| compound | space group | system | theory | lowest zone-centre optic mode frequency (negative when imaginary) [cm^-1] | average high-frequency dielectric constant | direction-averaged n(0) |
|---|---|---|---|---|---|---|
| InGa3Al2N6 | C222, orthorhombic | -3% (001) biaxial strain | PBEsol | 147.4 | 5.711 | 2.390 |